Simulation summary

According to PBEsol, tetragonal iridium aluminum oxide IrAlO4 in #113 has a V/N of 10 Å³ per atom. At the r2SCAN level, trigonal manganese palladium germanide Mn2Pd3Ge in #164 (at 6 GPa) shows a V/N of 14 Å³ per atom.